First-principles data

crystal; space group; theory; average volume per atom [Å³ per atom]
cubic Ti4O3N; Pm-3m, no. 221; r²SCAN; 9.7
monoclinic gallium ferrite (FeGaO3); P2_1/m, no. 11; r²SCAN+U; 10.8
orthorhombic V4Si2C; Pbam, no. 55; r²SCAN; 12.2
CsTi2As2O; I4/mcm; r²SCAN; 22.5